A (100) slab of Sc-Au-In compound Sc2Au6In (C2/m, monoclinic) (8.7 Å thick film) was studied in mBEEF (remark: doubtful: it includes the strain energy of another functional's geometry), where its surface energy per unit area equals 1.17 J m⁻².

Within hybrid DFT (HSE06), a (100) slab of Pd2SeS3 (P21, monoclinic) (5.8 Å thick film) is found to have a surface energy per unit area of 0.26 J m⁻².

A (110) slab of zircon-type thulium orthovanadate (7.5 Å thick film) was studied in DFT-PBEsol, where its surface energy per unit area equals 0.80 J m⁻².

Within r2SCAN-L, the (010) surface of TiAlV2C4 (C2/m) (7.4 Å film) (remark: doubtful: it includes the strain energy of another functional's geometry) is found to have a surface energy per unit area of 3.06 J m⁻².

A (11-20) slab of calcium copper silicide (CaCu2Si) (R-3m, rhombohedral) (6.1 Å thick film) was studied in PET-OMat-S (machine-learned potential), where its surface energy per unit area equals 1.17 J m⁻².

Within vdW-DF-C09, a (100) slab of La-Ir-Al compound LaIrAl3 (I4mm, tetragonal) (4.3 Å thick film) (remark: doubtful: it includes the strain energy of another functional's geometry) is found to have a surface energy per unit area of 1.68 J m⁻².

A (100) slab of Mo-Pd compound MoPd2 (Cmcm, orthorhombic) (12.3 Å thick film) was studied in hybrid DFT (HSE06) (remark: doubtful: it includes the strain energy of another functional's geometry), where its surface energy per unit area equals 2.31 J m⁻².

A (11-20) slab of cesium lithium iridium bromide (Cs2LiIrBr6) (P-3m1, trigonal) (11.2 Å thick film) was studied in DFT (r2SCAN), where its surface energy per unit area equals 0.18 J m⁻².

Within SevenNet-0 (machine-learned potential), a (11-20) slab of La-Pd-Ag compound La3Pd2Ag (R-3c, rhombohedral) (11.5 Å thick film) is found to have a surface energy per unit area of 0.56 J m⁻².

Within rigid-ion Morse (force field), a (0001) slab of ilmenite zinc tin trioxide (4.7 Å thick film) is found to have a surface energy per unit area of 0.80 J m⁻².

Within hybrid DFT (HSE06), the (001) surface of Y6CoCu5 (Immm) (7.2 Å film) (remark: doubtful: it includes the strain energy of another functional's geometry) is found to have a surface energy per unit area of 1.13 J m⁻².

The (001) surface of Cr3C (Pnma) (4.5 Å film) was studied in hybrid DFT (HSE06) (remark: doubtful: it includes the strain energy of another functional's geometry), where its surface energy per unit area equals 2.93 J m⁻².